r2SCAN+rVV10 predicts that cubic Br<sub>6</sub>Cs<sub>2</sub>GeMg (Fm-3m) has a calculated least direct gap of 3.12 eV.

HSE06 gives RbZn2In2F7 (R32) a calculated least direct gap of 2.95 eV and a calculated band gap with spin-orbit coupling of 2.14 eV.